Simulation summary

We ran r2SCAN meta-GGA on B solute at the (11-24)[1-100] symmetrical tilt grain boundary in hcp Ru (one solute atom per 0.65 nm²) (remark: not checked against measurements; the host has moments that may be an artifact) and found that its bulk-to-free-surface segregation energy of an interstitial solute in Ru, solute left as cleaved (negative ⇒ segregation favoured) is -1.95 eV.